Calculated properties

We ran r2SCAN with HSE06 band edges on a Sr-on-Ag substitution in AgCu2S4Sb (I-42m) (growth conditions most conducive to defect formation) and found that its formation energy at the VBM for charge state +1 is 1.11 eV and its formation energy at the VBM for charge state 0 is 1.81 eV.